First-principles data

Task: estimate the transition-state theory on rev-vdW-DF2//r2SCAN+rVV10 result for the reaction benzaldehyde → C7H5O* + H* (by C-H scission) on bare W(110) (1.13 nm² cell, gas at 10 Pa) (remark: this method missed its lab check on sticking probabilities; a lower path may exist).
Answer: E$_a$(from adsorbed state, 250 °C) in the Arrhenius rate law 0.49 eV, log k (base 10, k in s⁻¹) for the surface reaction from the adsorbed state at 250 °C 8.5, log10 of the backward rate constant (s⁻¹) at 250 °C 4.1 and log10 γ (γ = reaction probability per collision) at 250 °C 0.0

Q: What does DFT-r2SCAN give for a Zn atom (bonded to 4 O; 3.45 Å from the defect) at an O vacancy holding two H (charge +2; as one H on metal and a hydroxyl; the missing O was bonded to 2 In and 2 Zn; nearest metals Zn at 1.9 Å, In at 2.0 Å, In at 2.3 Å, Zn at 3.0 Å and Zn at 3.5 Å) in a-In-Zn-O (cation ratio In:Zn = 1:2) (remark: not checked against measurements; a learned potential made the glass; without the cell's charged background, about 0.2 eV higher per unit of positive charge; with the core hole its sign may differ)?
A: The Zn 1s binding energy shift in the initial-state approximation, relative to the Zn mean in the pristine film is 0.26 eV and the ΔE$_B$(Zn 1s, initial state) with respect to the same site in the defect-free cell is 0.52 eV.

Q: What does r2SCAN+rVV10 give for polar orthorhombic (Pca21) ZrO$_2$ with Gd on 6.25% of the cation sites and compensating vacancies on 1.56% of the O sites (in-plane lattice fixed to the polar phase's (111) plane at +2% biaxial strain, most stable orientation of this phase, one Zr$_{30}$Gd$_2$O$_{63}$ special quasirandom structure) (remark: not checked against measurements)?
A: The smallest of the three pseudocubic lattice parameters is 5.129 Å, the pseudocubic lattice parameter b$_{pc}$, with a$_{pc}$ ≤ b$_{pc}$ ≤ c$_{pc}$ is 5.162 Å and the longest edge of the pseudocubic cell is 5.318 Å.

Q: What does B2GP-PLYP-D3(BJ)//ωB97X-D3(BJ) give for the dissociation of gaseous Pt(CO)$_2$(PH$_3$) into Pt(CO)$_2$ and PH$_3$ (remark: not checked against measurements)?
A: The bond dissociation energy at 0 K is 0.99 eV.

Task: estimate the r2SCAN+rVV10//rev-vdW-DF2 result for NH$_3$* dissociation to NH$_2$* + H* on CH/Ru(0001) with 9.8 CH species/nm² (in-plane cell area 1.02 nm²) (remark: the same calculation in rev-vdW-DF2 missed its lab check on clean surfaces' barriers; the barrier may be too high, as the path starts above the reactants' lowest state; any barrier to entering the layer is left out).
Answer: E$_{TS}$ relative to the gas-phase reactant 0.10 eV

Task: estimate the transition-state theory on HSE06-D3(BJ)//r2SCAN+rVV10 result for the reaction SiHCl3(g) + H* → SiHCl2* + HCl(g) (exchange with a surface group; the two bonds swap partners) at a surface Ge atom next to Ge on hydrogen-covered silicon (001) 2×1 surface (A = 2.36 nm² per surface cell) (remark: not checked against measurements).
Answer: log10 of the number of barrier crossings per second per free site from the gas at 1 Torr, 400 °C -8.2, log10 of the number of barrier crossings per second per free site from the gas at 1 Torr, 600 °C -5.8, log10 of the number of barrier crossings per second per free site from the gas at 1 Torr, 800 °C -4.2, log10 of the number of barrier crossings per second per free site from the gas at 1 Torr, 1000 °C -3.0, log10 of the rate coefficient in s⁻¹ for crossing the barrier out of the adsorbed state at 400 °C -0.3 and log10 of the rate coefficient in s⁻¹ for crossing the barrier out of the adsorbed state at 600 °C 2.7

Q: What does B3LYP-D4/C-PCM give for the first transition state in the aqueous cleavage of the Si-N bond of Si(OSiH3)3-NHSiH3 (a cluster model of silicon oxynitride) by acid hydrolysis with H3O⁺ (3 further explicit waters, etchant at 1 mol/L, associative path; at this point: Si-O forms)?
A: The length of the Si–N bond to the leaving group is 1.860 Å, the absolute value of the imaginary frequency is 115 1/cm, the r(Si–O, forming) is 2.381 Å and the angle of the bond being formed to the leaving-group bond is 176 degrees.

Task: estimate the r2SCAN+rVV10 with HSE06 band edges result for aluminum incorporated on the tungsten sublattice ($\mathrm{Al_{W}}$) in 2H-tungsten diselenide (remark: the carriers may be the host's own; such peaks were too low in GaN; this method missed its lab check on levels).
Answer: emission peak energy for radiative electron capture in charge state 0 0.88 eV

Q: What does HSE06 on r2SCAN geometries give for a Ga atom (with a share of the trapped electrons; neighbours O at 1.85, 1.90 and 1.93 Å; nearest metal In at 2.91 Å; 3.12 Å from the defect) at an O vacancy holding one H (charge -1; as H on metal; the missing O was bonded to 2 In and 1 Ga; nearest metals In at 1.9 Å, In at 2.5 Å, Ga at 3.1 Å, Ga at 3.7 Å and Ga at 3.8 Å) in InGaZnO$_4$ with an amorphous structure (remark: such values missed their lab check; a learned potential made the glass; it may ionize in a larger cell; metals trap two of the electrons, and in HSE06 such forms are almost never as stable as charge +1)?
A: The ⁷¹Ga quadrupolar coupling constant C_Q is 11.8 MHz and the η$_Q$ is 0.64.

Q: What does HSE06-D3(BJ)//r2SCAN+rVV10 give for the reaction As (adatom) + Ge (top layer) → As (top layer) + Ge (adatom) (an adatom's exchange into the top layer) on clean Si(001)-(2×1) with a top layer of Ge (A = 2.36 nm² per surface cell) (remark: not checked against measurements)?
A: The forward reaction barrier, E$_a$,fwd is 0.71 eV and the reverse barrier is 0.83 eV.

Task: estimate the DFT-HSE06 result for the gallium-vacancy pair ($\mathrm{Ga_{Zn}}$–$\mathrm{V_{Zn}}$) in zincite (zinc oxide) (charge 0, spin 1/2, about C1 symmetry, nucleus: Zn with 4 O at 1.92 to 2.01 Å, 2.01 Å from the atom with the most spin).
Answer: eQV_zz/h (⁶⁷Zn) 17.0 MHz, quadrupolar asymmetry parameter η$_Q$ 0.28, site spin magnetisation (Voronoi-cell integration) 0.008 electrons, s-orbital spin population in the atom's PAW sphere -0.004 electrons, N$_p$↑ − N$_p$↓ in the atom's PAW sphere -0.007 electrons and d-orbital spin population in the atom's PAW sphere 0.019 electrons

Task: estimate the r2SCAN+rVV10 result for the reaction P-O + H2O → P-OH + H-O of one molecule with one P-O bond in P2O5-SiO2 glass with an atomic ratio Si:P of 8:1 (model composition Si$_{32}$P$_4$O$_{74}$) (averaged over 3 representative bonds) (remark: barely checked against measurements; the glass is a bond-switching model; probably about 0.2 eV too low, to judge by coupled cluster on molecules; the H passes by way of another atom; at some sites a higher saddle may lie on the way).
Answer: E$_{TS}$ (vs. free gas + empty glass) 1.41 eV